Relaxed structures from a DFT study of an N vacancy near the interface of Si3N4 on the polar faces of Al0.25Ga0.75N

They can include metastable forms and reference structures, such as a clean host or a free molecule. Learned potentials proposed many of the starting structures, and made any amorphous part.

A periodic cell (Al20Ga55H21N145Si50, charge -1), relaxed in r2SCAN:
291
Lattice="11.4786 0 0 -0.4415 11.4701 0 -0.3003 -0.2072 23.7841" pbc="T T T"
H 7.253 10.303 0.011
N 10.252 1.187 0.5
N 0.091 6.566 0.591
N 9.213 4.393 0.68
N 7.034 1.964 0.771
N 3.882 2.696 0.817
N 0.799 3.494 0.838
N 6.133 5.015 0.78
N 2.159 8.872 0.848
N 10.602 9.652 0.815
N 4.362 11.043 0.767
N 1.679 0.394 0.938
N 3.138 5.788 0.917
N 8.342 7.353 0.904
N 5.279 8.023 0.904
N 7.507 10.403 0.986
Ga 8.782 2.483 1.246
Ga 10.181 7.829 1.334
Al 9.289 10.948 1.306
Ga 6.581 0.265 1.428
Ga 3.406 0.874 1.413
Al 0.454 1.655 1.368
Ga 5.728 3.171 1.392
Ga 2.63 4.076 1.446
Ga 10.99 4.83 1.418
Al 4.795 6.251 1.45
Ga 1.834 7.024 1.398
Al 0.875 10.168 1.408
Ga 7.875 5.555 1.453
Ga 7.023 8.616 1.534
Ga 3.935 9.311 1.492
N 8.813 2.51 3.247
N 9.249 10.927 3.22
N 0.387 1.745 3.271
N 5.687 3.315 3.345
N 10.988 4.827 3.321
N 10.126 7.827 3.287
N 0.884 10.064 3.314
N 6.552 0.202 3.365
N 3.519 0.947 3.361
N 2.603 4.05 3.391
N 7.848 5.54 3.37
N 4.841 6.321 3.366
N 1.761 7.096 3.376
N 6.97 8.604 3.438
N 3.918 9.312 3.411
Ga 1.715 0.435 3.915
Ga 10.12 1.235 3.933
Ga 7.018 2.011 3.932
Al 3.063 5.817 3.939
Ga 10.569 9.64 3.921
Ga 3.926 2.745 3.982
Ga 0.835 3.509 3.971
Ga 9.223 4.277 3.96
Al 6.105 5.05 3.974
Ga -0.012 6.595 3.997
Ga 8.353 7.337 3.978
Al 5.234 8.073 4.008
Al 2.159 8.845 3.992
Ga 7.477 10.428 3.965
Ga 4.364 11.139 4.028
N 1.704 0.463 5.875
N 10.101 1.235 5.876
N 6.99 1.968 5.891
N 3.902 2.756 5.915
N 0.786 3.553 5.913
N 9.259 4.303 5.901
N 6.109 5.051 5.854
N 3.005 5.844 5.851
N -0.024 6.559 5.943
N 8.341 7.365 5.907
N 5.197 8.138 5.879
N 2.174 8.847 5.883
N 10.543 9.651 5.864
N 7.428 10.461 5.911
N 4.374 11.136 5.969
Al 6.548 0.226 6.524
Ga 0.392 1.746 6.545
Ga 8.761 2.501 6.515
Ga 5.666 3.266 6.545
Ga 2.58 4.05 6.539
Al 10.989 4.801 6.53
Ga 7.877 5.561 6.495
Ga 4.775 6.333 6.52
Al 1.729 7.098 6.501
Ga 10.119 7.878 6.531
Ga 6.977 8.65 6.498
Al 3.895 9.376 6.518
Ga 0.843 10.146 6.534
Ga 9.224 10.924 6.527
Ga 3.459 0.976 6.573
N 6.529 0.247 8.412
N 8.739 2.516 8.449
N 10.979 4.797 8.424
N 7.818 5.571 8.423
N 1.717 7.105 8.388
N 6.93 8.644 8.439
N 3.904 9.351 8.396
N 3.408 1.028 8.515
N 0.407 1.726 8.492
N 5.612 3.313 8.49
N 2.607 4.019 8.488
N 4.808 6.354 8.467
N 10.093 7.922 8.468
N 0.846 10.193 8.484
N 9.22 10.933 8.467
Ga 9.179 4.318 9.03
Al 6.082 5.07 9.044
Ga -0.05 6.611 9.023
Ga 8.298 7.377 9
Al 5.195 8.13 9.03
Ga 7.426 10.444 9.039
Ga 10.089 1.259 9.095
Ga 6.949 2.029 9.105
Ga 0.846 3.522 9.144
Ga 3.014 5.819 9.112
Ga 2.147 8.877 9.117
Ga 4.288 11.166 9.082
Al 1.697 0.464 9.154
Al 3.885 2.769 9.174
Ga 10.569 9.713 9.173
N 6.098 5.114 10.905
N -0.054 6.648 10.946
N 8.302 7.414 10.923
N 5.181 8.164 10.929
N 1.539 0.431 11.002
N 10.034 1.331 11.029
N 3.883 2.832 11.045
N 9.144 4.321 10.96
N 7.45 10.447 10.982
N 4.265 11.078 10.979
N 6.978 2.027 11.068
N 0.802 3.51 11.138
N 2.951 5.869 11.052
N 2.161 8.826 11.09
N 10.549 9.744 11.175
Ga 6.432 0.198 11.521
Ga 10.938 4.854 11.494
Ga 7.816 5.649 11.549
Ga 6.956 8.659 11.461
Al 0.334 1.708 11.642
Al 8.725 2.571 11.572
Ga 4.76 6.358 11.564
Ga 10.065 7.925 11.562
Al 3.893 9.366 11.626
Ga 5.619 3.343 11.704
Al 1.648 7.082 11.66
Ga 9.163 11.042 11.682
Ga 2.607 4.066 11.853
Ga 0.936 10.159 11.868
Ga 3.312 0.959 12.051
H 0.192 1.511 13.232
N 8.859 2.849 13.393
N 10.705 5.151 13.414
N 5.869 11.192 13.353
H 4.744 1.727 13.533
N 8.019 5.813 13.492
N 4.896 6.435 13.477
N 1.34 7.077 13.523
N 9.935 7.842 13.456
N 7.01 8.579 13.524
N 5.687 3.786 13.566
N 3.968 8.868 13.623
H 6.579 4.245 13.727
N 8.624 11.304 13.714
N 2.91 4.439 13.755
H -0.081 4.514 13.828
Si 9.046 4.507 13.895
N 1.492 9.695 13.897
Si -0.291 6.814 14.016
Si 8.386 7.424 14.04
H 3.989 9.812 14.028
Si 5.371 7.885 14.124
Si 7.13 10.35 14.062
Si 4.546 4.895 14.173
Si 5.695 0.999 14.337
H 0.495 2.668 14.263
H 9.427 10.922 14.267
Si 2.322 8.242 14.358
Si 8.776 1.549 14.535
N 0.574 3.331 15.053
Si 2.207 3.921 15.228
Si 0.984 10.469 15.249
N 7.201 1.4 15.259
N 1.737 0.663 15.515
N 9.114 4.248 15.555
N 10.746 10.672 15.553
N 10.1 1.725 15.695
N 10.937 6.738 15.723
N 8.37 7.834 15.739
N 4.888 0.39 15.813
N 3.44 2.804 15.767
N 6.892 10.24 15.758
N 4.652 5.148 15.945
N 5.552 7.802 15.856
Si 10.533 3.359 15.95
Si 0.032 0.822 16.108
N 2.78 7.754 16.067
Si 3.282 1.171 16.164
H 9.014 5.055 16.153
Si 6.599 0.22 16.404
Si 6.968 8.643 16.386
N 1.845 5.088 16.533
Si 4.254 6.808 16.495
Si 9.76 7.611 16.719
Si 0.285 5.665 16.823
H 6.518 2.539 16.935
Si 4.486 3.626 16.857
N 1.198 9.659 16.86
Si -0.401 10.212 17.179
N 10.896 4.168 17.39
N 5.704 2.583 17.55
Si 1.78 8.215 17.577
N 2.881 1.185 17.841
H 6.823 6.266 17.752
N 10.194 8.956 17.8
N -0.056 0.365 17.864
N 9.434 6.469 17.934
N 7.174 0.411 18.047
N 0.603 6.877 18.031
N 7.208 8.96 18.027
H 2.421 0.341 18.145
Si 2.628 5.302 18.11
N 3.445 3.852 18.196
N 3.86 6.537 18.165
H 8.682 2.024 18.742
Si 7.972 6.071 18.661
Si 7.568 10.53 18.744
Si 9.901 3.901 18.81
Si 5.994 1.43 18.948
Si 2.657 2.521 18.86
N 9.633 2.214 19.046
N 8.23 4.451 19.11
Si 10.728 6.57 19.111
Si 10.492 0.748 19.306
N 2.102 8.559 19.331
N 9.152 10.723 19.408
Si 10.232 9.301 19.544
Si 6.757 8.322 19.565
N 5.114 0.04 19.74
N 1.982 5.467 19.72
N 1.145 2.8 19.751
N 10.792 4.989 19.804
Si 4.466 6.607 19.859
N 5.15 8.186 19.974
N 5.448 5.054 20.104
N 7.651 6.985 20.108
N 3.698 2.336 20.186
N 6.322 2.6 20.208
N 10.149 7.739 20.204
N 6.832 9.96 20.177
Si 7.062 4.142 20.304
N 2.251 0.236 20.374
Si 0.825 4.422 20.364
Si 2.249 7.063 20.441
Si 1.827 9.963 20.388
N 0.089 9.854 20.509
Si 4.815 3.492 20.594
Si 4.978 9.878 20.607
Si 3.871 0.721 20.674
Si 1.196 1.482 20.945
H -0.253 10.692 20.994
N 11.06 0.877 21.075
Si 8.883 7.406 21.325
N 3.313 9.878 21.457
H 0.558 8.191 21.562
N 1.007 7.287 21.735
Si 7.417 10.168 21.791
N 7.396 4.368 22.033
N 8.436 0.348 22.053
N 0.73 4.729 22.102
N 8.39 8.816 22.128
N 9.637 6.033 22.241
N 4.53 3.701 22.285
N 5.672 10.187 22.255
N 4.175 0.919 22.353
H 7.636 0.86 22.444
Si 9.88 1.252 22.407
N 1.727 2.249 22.401
N 10.141 3.013 22.389
H 5.534 6.179 22.457
Si -0.074 6.178 22.579
Si 9.008 4.404 22.692
Si 5.807 4.768 22.814
Si 4.162 10.807 22.806
Si 3.487 2.401 22.872
Si 0.414 3.285 22.902
H 1.915 8.609 23.612
H 10.232 9.421 23.574
H 7.991 7.272 23.675
H 5.001 7.865 23.667

A periodic cell (Al20Ga55H21N145Si50, charge -1), relaxed in r2SCAN:
291
Lattice="11.4786 0 0 -0.4415 11.4701 0 -0.3003 -0.2072 23.7841" pbc="T T T"
H 7.207 10.354 0.032
N 10.208 1.208 0.498
N 0.033 6.626 0.561
N 9.175 4.411 0.692
N 7.002 1.993 0.798
N 3.844 2.741 0.849
N 6.095 5.048 0.779
N 2.126 8.909 0.828
N 10.566 9.689 0.814
N 4.319 11.092 0.789
N 0.749 3.528 0.862
N 8.304 7.382 0.916
N 5.242 8.054 0.906
N 1.644 0.432 0.963
N 3.1 5.818 0.958
N 7.469 10.437 1.007
Ga 8.758 2.501 1.239
Ga 10.139 7.865 1.322
Al 9.251 10.978 1.301
Ga 6.54 0.293 1.435
Ga 3.373 0.911 1.422
Al 0.406 1.687 1.363
Ga 5.697 3.206 1.393
Ga 10.949 4.879 1.407
Ga 7.841 5.585 1.441
Al 4.764 6.283 1.447
Ga 1.785 7.06 1.361
Al 0.842 10.199 1.399
Ga 2.577 4.107 1.456
Ga 6.988 8.646 1.529
Ga 3.901 9.345 1.481
N 9.226 10.945 3.224
N 0.356 1.764 3.278
N 8.791 2.524 3.256
N 10.961 4.854 3.319
N 10.099 7.852 3.285
N 0.858 10.084 3.314
N 6.527 0.219 3.38
N 3.493 0.967 3.379
N 5.663 3.334 3.357
N 2.573 4.066 3.406
N 7.824 5.558 3.365
N 4.823 6.341 3.368
N 1.73 7.123 3.365
N 6.945 8.623 3.441
N 3.893 9.33 3.412
Ga 1.685 0.454 3.9
Ga 10.095 1.248 3.935
Ga 6.998 2.028 3.925
Ga 9.198 4.296 3.946
Al 3.038 5.84 3.908
Ga 10.543 9.657 3.915
Ga 3.902 2.766 3.978
Ga 0.802 3.528 3.96
Al 6.087 5.069 3.964
Ga -0.038 6.619 3.983
Ga 8.329 7.352 3.964
Al 5.214 8.09 3.999
Al 2.133 8.864 3.982
Ga 7.457 10.442 3.957
Ga 4.341 11.154 4.022
N 6.103 5.054 5.849
N 2.991 5.854 5.836
N 1.689 0.469 5.88
N 10.092 1.234 5.887
N 6.983 1.969 5.897
N 3.89 2.762 5.924
N 0.768 3.554 5.915
N 9.243 4.31 5.895
N -0.042 6.566 5.935
N 8.328 7.366 5.899
N 5.187 8.139 5.878
N 2.156 8.86 5.884
N 10.528 9.659 5.866
N 7.421 10.463 5.909
N 4.364 11.139 5.978
Al 6.548 0.222 6.513
Ga 3.446 0.975 6.544
Ga 0.379 1.748 6.544
Ga 8.759 2.51 6.501
Ga 5.665 3.274 6.521
Ga 2.561 4.064 6.51
Al 10.971 4.808 6.512
Ga 7.867 5.568 6.494
Ga 4.767 6.328 6.499
Al 1.711 7.101 6.476
Ga 10.1 7.884 6.52
Ga 6.974 8.65 6.488
Al 3.887 9.371 6.501
Ga 0.821 10.152 6.528
Ga 9.208 10.923 6.534
N 6.54 0.222 8.417
N 8.754 2.512 8.438
N 10.973 4.788 8.404
N 7.815 5.562 8.429
N 1.708 7.097 8.363
N 6.94 8.631 8.426
N 3.914 9.332 8.387
N 3.412 1.011 8.519
N 0.409 1.711 8.515
N 5.622 3.3 8.479
N 2.598 4.018 8.471
N 4.818 6.322 8.452
N 10.082 7.92 8.458
N 0.829 10.198 8.495
N 9.21 10.921 8.483
Ga 9.182 4.319 9.035
Ga -0.07 6.604 8.998
Ga 8.297 7.366 9.027
Al 5.22 8.092 9.005
Ga 4.313 11.133 9.01
Al 1.693 0.454 9.135
Ga 10.078 1.245 9.099
Ga 6.979 2.015 9.064
Al 3.89 2.779 9.074
Ga 0.828 3.53 9.128
Al 6.095 5.051 9.05
Ga 3.016 5.827 9.076
Ga 2.136 8.864 9.08
Ga 7.43 10.402 9.07
Ga 10.55 9.691 9.189
N 6.104 5.024 10.942
N -0.078 6.635 10.904
N 8.307 7.386 10.935
N 5.208 8.094 10.874
N 10.067 1.305 11.037
N 7.036 2.001 11.02
N 3.893 2.776 10.987
N 9.163 4.312 10.957
N 2.958 5.854 11.016
N 2.159 8.809 11.023
N 7.437 10.404 11.026
N 4.27 11.059 10.964
N 1.675 0.452 11.073
N 0.805 3.506 11.127
N 10.552 9.75 11.2
Ga 6.491 0.183 11.514
Ga 3.469 0.967 11.493
Ga 10.933 4.872 11.533
Al 3.913 9.263 11.549
Al 0.344 1.716 11.647
Al 8.778 2.576 11.587
Ga 5.676 3.254 11.614
Ga 7.836 5.628 11.618
Ga 4.772 6.311 11.587
Al 1.612 7.069 11.595
Ga 10.061 7.901 11.623
Ga 6.949 8.599 11.601
Ga 9.141 11.03 11.749
Ga 2.582 4.091 11.787
Ga 0.934 10.092 11.897
H 0.261 1.479 13.218
N 6.163 0.116 13.344
H 3.851 1.182 13.29
N 8.92 2.91 13.401
N 10.729 5.183 13.449
N 1.27 7.131 13.406
N 4.037 8.755 13.407
N 8.022 5.756 13.54
N 5.005 6.177 13.482
N 9.908 7.808 13.507
N 6.914 8.322 13.495
N 2.957 4.298 13.645
N 9.067 0.013 13.736
N 5.533 3.129 13.659
N 1.581 9.788 13.757
H 6.51 3.253 13.948
H -0.065 4.527 13.867
H 4.117 9.661 13.887
Si 9.104 4.543 13.96
Si -0.277 6.835 14.1
Si 8.311 7.426 14.064
Si 5.369 7.727 14.131
Si 5.184 1.292 14.152
Si 4.561 4.701 14.194
Si 2.367 8.231 14.176
H 0.448 2.615 14.267
H 9.318 10.943 14.309
Si 6.992 11.216 14.404
Si 8.932 1.696 14.604
N 0.551 3.373 14.953
Si 2.155 3.901 15.102
Si 0.993 10.441 15.172
N 7.376 1.368 15.26
N 1.624 0.671 15.409
N 10.748 10.555 15.546
N 9.203 4.238 15.619
N 2.882 7.662 15.612
N 4.754 0.571 15.694
N 3.328 2.713 15.657
N 10.204 1.767 15.767
N 8.356 7.882 15.759
N 5.501 7.986 15.839
N 4.746 4.794 15.923
N -0.433 6.765 15.855
N 6.789 10.432 15.867
Si 10.656 3.407 16.03
Si -0.013 0.698 16.151
Si 3.085 1.142 16.151
H 9.061 5.021 16.247
N 1.933 5.17 16.28
Si 6.94 8.774 16.327
Si 6.49 0.584 16.549
Si 9.75 7.586 16.74
N 1.359 9.727 16.749
Si 4.516 3.287 16.764
Si 3.992 8.04 16.777
Si 3.463 5.388 17.024
Si 0.496 5.749 17.005
Si -0.256 10.085 17.165
N 5.796 2.231 17.442
H 6.615 2.846 17.541
N 11.074 4.183 17.463
H 6.788 6.08 17.693
N 2.789 1.316 17.817
N 10.281 8.88 17.795
N -0.052 0.242 17.866
N 9.386 6.413 17.932
N 4.008 6.675 17.95
N 3.559 3.956 18.021
N 7.057 8.876 18.034
Si 2.621 9.574 18.003
N 7.172 0.361 18.179
H 2.64 0.428 18.312
N 0.598 6.683 18.468
H 8.772 2.029 18.615
Si 7.92 5.993 18.632
Si 2.721 2.704 18.811
Si 7.469 10.399 18.794
Si 10.07 3.849 18.898
N 9.71 2.162 18.983
Si 6.031 1.271 19.149
N 8.332 4.408 19.167
Si 10.557 6.475 19.217
Si 10.466 0.643 19.28
N 2.194 8.591 19.429
N 9.064 10.648 19.419
Si 10.18 9.267 19.491
Si 4.239 6.313 19.646
Si 6.522 8.159 19.559
N 1.304 2.994 19.809
N 5.109 -0.001 19.872
N 10.902 4.936 19.949
Si 1.582 7.127 19.884
N 5.425 4.956 20.029
N 3.815 2.325 20.052
N 7.518 6.878 20.087
N 4.922 7.959 20.115
N 6.402 2.569 20.229
N 2.558 5.732 20.171
N 9.94 7.749 20.185
N 6.699 9.778 20.212
Si 1.842 10.103 20.221
Si 7.102 4.13 20.312
N 0.074 9.894 20.339
N 2.192 0.367 20.475
Si 1.12 4.598 20.476
Si 4.879 3.433 20.623
Si 3.828 0.74 20.715
Si 4.852 9.758 20.704
Si 1.168 1.605 20.944
H -0.281 10.677 20.895
N 11.034 0.933 21.036
Si 8.722 7.372 21.32
H 0.271 8.243 21.416
N 0.711 7.323 21.493
N 3.246 9.992 21.495
Si 7.323 10.089 21.806
N 8.409 0.283 22.038
N 7.35 4.358 22.052
N 0.751 4.816 22.195
N 9.54 6.021 22.237
N 8.252 8.73 22.206
N 4.518 3.702 22.289
N 5.607 10.159 22.321
H 7.614 0.804 22.427
N 4.161 0.998 22.385
Si 9.847 1.255 22.366
N 1.694 2.333 22.43
N 10.108 3.031 22.404
H 5.495 6.19 22.417
Si -0.178 6.228 22.519
Si 8.963 4.405 22.698
Si 5.772 4.793 22.808
Si 4.11 10.864 22.816
Si 3.447 2.45 22.906
Si 0.375 3.35 22.919
H 1.896 8.683 23.589
H 10.205 9.452 23.574
H 7.956 7.341 23.687
H 4.973 7.906 23.669

A periodic cell (Al20Ga55H21N145Si50, charge -2, net moment 1 μB), relaxed in r2SCAN:
291
Lattice="11.4786 0 0 -0.4415 11.4701 0 -0.3003 -0.2072 23.7841" pbc="T T T"
H 7.238 10.328 0.035
N 0.069 6.552 0.588
N 10.124 1.213 0.733
N 9.181 4.393 0.689
N 6.987 1.973 0.807
N 3.852 2.698 0.805
N 0.772 3.469 0.829
N 6.102 5.022 0.783
N 10.55 9.668 0.848
N 4.336 11.045 0.764
N 3.108 5.784 0.93
N 8.309 7.355 0.907
N 5.242 8.023 0.912
N 2.12 8.874 0.858
N 1.64 0.394 0.972
N 7.463 10.4 1.02
Ga 8.741 2.468 1.295
Ga 10.153 7.828 1.325
Ga 6.547 0.272 1.446
Ga 3.37 0.88 1.405
Al 0.38 1.644 1.371
Ga 5.687 3.179 1.397
Ga 2.581 4.065 1.426
Ga 10.966 4.805 1.404
Ga 1.802 7.02 1.397
Al 0.83 10.17 1.42
Al 9.232 10.968 1.381
Ga 7.852 5.553 1.452
Al 4.764 6.25 1.453
Ga 6.989 8.615 1.54
Ga 3.899 9.317 1.49
N 0.362 1.743 3.298
N 8.762 2.522 3.306
N 10.96 4.819 3.319
N 10.1 7.819 3.29
N 0.852 10.058 3.33
N 9.209 10.907 3.287
N 6.521 0.201 3.388
N 3.493 0.948 3.362
N 5.65 3.321 3.357
N 2.572 4.047 3.385
N 7.819 5.543 3.375
N 4.813 6.321 3.372
N 1.734 7.094 3.381
N 6.938 8.6 3.448
N 3.889 9.313 3.414
Ga 1.686 0.436 3.908
Ga 10.086 1.239 3.937
Ga 6.98 2.016 3.948
Al 3.035 5.811 3.929
Ga 10.54 9.628 3.937
Ga 3.893 2.747 3.979
Ga 0.807 3.504 3.97
Ga 9.195 4.282 3.97
Al 6.078 5.052 3.976
Ga -0.039 6.585 3.99
Ga 8.326 7.336 3.976
Al 5.204 8.072 4.009
Al 2.13 8.843 3.993
Ga 7.439 10.422 3.986
Ga 4.332 11.141 4.031
N 2.983 5.84 5.849
N 1.685 0.459 5.881
N 10.079 1.234 5.892
N 6.961 1.967 5.91
N 3.877 2.755 5.918
N 0.766 3.553 5.92
N 9.239 4.308 5.916
N 6.088 5.051 5.86
N -0.044 6.555 5.944
N 8.32 7.365 5.911
N 5.174 8.136 5.884
N 2.154 8.844 5.888
N 10.525 9.644 5.881
N 7.4 10.458 5.933
N 4.349 11.134 5.977
Al 6.522 0.225 6.532
Ga 0.372 1.743 6.542
Ga 8.739 2.501 6.514
Ga 5.641 3.266 6.547
Ga 2.558 4.048 6.537
Al 10.97 4.8 6.532
Ga 7.856 5.562 6.496
Ga 4.752 6.331 6.517
Al 1.709 7.094 6.496
Ga 10.1 7.872 6.532
Ga 6.955 8.646 6.501
Al 3.874 9.375 6.519
Ga 0.825 10.144 6.535
Ga 9.203 10.922 6.527
Ga 3.436 0.975 6.574
N 6.512 0.244 8.421
N 10.966 4.795 8.428
N 7.804 5.571 8.426
N 1.704 7.102 8.385
N 6.916 8.64 8.443
N 3.891 9.35 8.399
N 3.394 1.027 8.519
N 0.395 1.723 8.496
N 8.724 2.515 8.452
N 5.596 3.314 8.494
N 2.594 4.017 8.489
N 4.794 6.353 8.467
N 10.08 7.917 8.472
N 0.835 10.19 8.488
N 9.207 10.93 8.471
Ga 9.166 4.317 9.026
Al 6.069 5.07 9.042
Ga -0.061 6.608 9.021
Ga 8.285 7.374 9
Al 5.182 8.128 9.028
Ga 7.413 10.441 9.035
Ga 10.076 1.258 9.09
Ga 6.935 2.028 9.103
Ga 0.834 3.519 9.142
Ga 3.002 5.817 9.108
Ga 2.135 8.873 9.114
Ga 4.273 11.165 9.085
Al 1.685 0.462 9.156
Al 3.872 2.768 9.175
Ga 10.557 9.71 9.17
N 6.093 5.115 10.902
N -0.058 6.645 10.944
N 8.297 7.411 10.923
N 5.177 8.163 10.926
N 1.533 0.427 11.005
N 10.028 1.329 11.025
N 3.878 2.835 11.044
N 9.138 4.322 10.957
N 2.947 5.868 11.048
N 7.446 10.445 10.978
N 4.259 11.075 10.982
N 6.971 2.025 11.066
N 0.798 3.508 11.138
N 2.158 8.822 11.084
N 10.544 9.741 11.172
Ga 6.428 0.195 11.517
Ga 10.933 4.851 11.49
Ga 7.811 5.648 11.549
Ga 6.952 8.658 11.459
Al 0.327 1.706 11.638
Al 8.719 2.57 11.564
Ga 4.756 6.359 11.56
Ga 10.061 7.922 11.557
Al 3.89 9.363 11.624
Ga 5.615 3.342 11.7
Al 1.644 7.079 11.654
Ga 9.16 11.039 11.677
Ga 2.605 4.068 11.851
Ga 0.934 10.152 11.864
Ga 3.308 0.962 12.063
H 0.188 1.513 13.227
N 5.878 11.183 13.347
N 8.858 2.849 13.381
N 10.707 5.148 13.409
N 9.94 7.837 13.45
H 4.784 1.739 13.521
N 8.022 5.811 13.491
N 4.904 6.44 13.469
N 1.345 7.072 13.515
N 7.019 8.577 13.52
N 5.695 3.794 13.557
N 3.98 8.867 13.615
H 6.586 4.259 13.71
N 2.919 4.448 13.748
N 8.632 11.3 13.703
H -0.078 4.51 13.822
Si 9.049 4.503 13.892
N 1.511 9.687 13.871
Si -0.285 6.81 14.011
Si 8.392 7.422 14.04
H 3.995 9.811 14.022
Si 5.382 7.887 14.121
Si 7.14 10.347 14.059
Si 4.556 4.901 14.165
Si 5.713 0.991 14.33
H 0.515 2.673 14.252
Si 2.334 8.233 14.349
H 9.44 10.919 14.253
Si 8.787 1.548 14.521
N 0.592 3.332 15.044
N 7.215 1.397 15.248
Si 2.223 3.926 15.223
Si 1.008 10.465 15.223
N 1.761 0.659 15.474
N 9.121 4.239 15.549
N 10.768 10.662 15.506
N 10.121 1.725 15.659
N 3.464 2.81 15.749
N 10.947 6.737 15.713
N 8.38 7.835 15.736
N 4.902 0.389 15.798
N 5.566 7.807 15.85
N 6.904 10.242 15.755
Si 10.548 3.357 15.942
N 4.673 5.154 15.931
Si 0.052 0.815 16.064
Si 3.297 1.174 16.139
H 9.026 5.046 16.148
N 2.795 7.752 16.053
Si 6.613 0.225 16.404
Si 6.98 8.646 16.389
N 1.863 5.093 16.524
Si 4.269 6.811 16.489
Si 9.774 7.611 16.713
Si 4.512 3.631 16.842
Si 0.302 5.667 16.814
N 1.214 9.655 16.834
H 6.552 2.551 16.944
Si -0.389 10.211 17.142
N 10.911 4.181 17.37
N 5.725 2.586 17.541
Si 1.794 8.217 17.57
H 6.846 6.268 17.742
N -0.035 0.367 17.798
N 2.895 1.192 17.807
N 10.216 8.955 17.778
N 9.454 6.471 17.927
N 7.188 0.415 18.042
N 0.624 6.878 18.019
N 7.215 8.965 18.027
H 2.438 0.353 18.127
Si 2.645 5.311 18.106
N 3.474 3.869 18.172
N 3.876 6.549 18.157
H 8.689 2.039 18.633
Si 7.992 6.078 18.658
Si 7.588 10.536 18.744
Si 2.7 2.531 18.83
Si 9.916 3.908 18.795
N 9.638 2.22 18.944
Si 6.013 1.44 18.957
N 8.25 4.464 19.116
Si 10.75 6.57 19.107
Si 10.516 0.769 19.236
N 2.12 8.557 19.323
N 9.18 10.732 19.358
Si 10.257 9.311 19.529
Si 6.785 8.329 19.573
N 5.157 0.032 19.739
N 1.209 2.824 19.707
N 2.005 5.472 19.717
N 10.824 4.986 19.786
Si 4.486 6.615 19.857
N 5.177 8.191 19.979
N 3.771 2.318 20.124
N 5.459 5.059 20.092
N 7.675 6.987 20.101
N 6.361 2.611 20.211
N 10.169 7.745 20.193
N 6.877 9.961 20.191
N 2.299 0.231 20.329
Si 7.08 4.16 20.312
Si 0.854 4.415 20.367
Si 2.266 7.061 20.441
Si 1.852 9.966 20.377
N 0.112 9.866 20.494
Si 4.843 3.492 20.589
Si 5.017 9.883 20.618
Si 3.908 0.715 20.661
N 11.105 0.919 20.909
Si 1.233 1.485 20.877
H -0.223 10.739 20.928
Si 8.909 7.394 21.326
N 3.341 9.877 21.455
H 0.566 8.157 21.579
N 1.016 7.249 21.733
Si 7.474 10.168 21.814
N 7.366 4.407 22.042
N 8.576 0.29 22.117
N 0.718 4.665 22.106
N 8.408 8.787 22.141
N 9.64 6.018 22.23
N 4.199 0.925 22.34
N 1.766 2.238 22.345
N 4.522 3.703 22.27
N 5.704 10.204 22.263
Si 10.061 1.223 22.447
N 10.074 3.019 22.368
H 7.8 0.838 22.505
H 5.479 6.191 22.462
Si -0.072 6.127 22.573
Si 8.982 4.39 22.694
Si 5.78 4.783 22.814
Si 4.181 10.815 22.804
Si 3.479 2.398 22.855
Si 0.359 3.173 22.88
H 1.874 8.616 23.621
H 10.162 9.456 23.608
H 7.961 7.28 23.677
H 4.968 7.862 23.675
